Calculated properties

crystal & case & theory & remark & reaction enthalpy at 298 K [eV] \\
\hline
reaction Ti(CH3)2Cp2(g) + 3/2 SiH3Cl(g) → TiSi(s) + 16/7 CpH(g) + 1/2 SiHCl3(g) + 2 H2(g) + 4/7 CH4(g) & - & CCSD(T) with measured sublimation enthalpies and rev-vdW-DF2's formation energy of the solid & - & 0.42 \\
reaction of gaseous ScI$_3$ with 5/6 Si$_3$H$_8$(g) to give solid ScSi, 3/2 SiI$_2$(g) and 10/3 H$_2$(g) & - & CCSD(T) with measured sublimation enthalpies and rev-vdW-DF2's formation energy of the solid & - & 2.02 \\
reaction Ni(iPr-amd)2(g) + 5/2 [AlH(CH3)2]2(g) → NiAl3(s) + 2 Al(iPr-amd)(CH3)2(g) + CH3(g) + 5 CH4(g) & iPr-amd: N,N'-diisopropylacetamidinate & ωB97M(2) with measured sublimation enthalpies and rev-vdW-DF2's formation energy of the solid & the same calculation in ωB97M-V missed its lab check & -5.40 \\
the reaction Ni(Me-amd)2(g) → Ni(s) + 2 CH3CHNCH3(g) + 2 HCN(g) + H2(g) & Me-amd: N,N'-dimethylacetamidinate & ωB97M-V with measured sublimation enthalpies & this method missed its lab check & 1.89 \\